First-principles data

| crystal | space group | system | theory | Bader charge of the Ir atom (defect charge +1) [e] | Bader charge of the Ir atom (defect charge 0) [e] | Bader charge of the Ir atom (defect charge -1) [e] | Bader charge of the Ir atom (defect charge -2) [e] | Bader charge of the Ir atom (defect charge -3) [e] |
|---|---|---|---|---|---|---|---|---|
| ordered GeSe0.75S0.25 | P-1 | iridium incorporated on the germanium sublattice, an ordered alloy, on the 2i site with 1 S + 2 Se neighbours at a mean 2.53 Å | r2SCAN+rVV10 | 0.11 | 0.01 | -0.11 | -0.22 | -0.35 |